Sr₂Y₂Se₅ in Pbam / r²SCAN / magnetic moment 0.0 μB/atom
Ta2Te5 in P21/m / r²SCAN+rVV10 / magnetic moment 0.0 μB/atom